Simulation summary

[r2SCAN+rVV10] F-covered Ir(111) at a coverage of 11.8 F atoms/nm², starting from the clean surface, 0.76 nm² cell (remark: from a provisional projection): avg. ICOHP (Ir–Ir back bonds, intact), before modification, surface Ir binding 1 added F = -1.53 eV, average back-bond ICOHP to Ir after surface modification (unbroken bonds, surface Ir with 1 added F) = -1.45 eV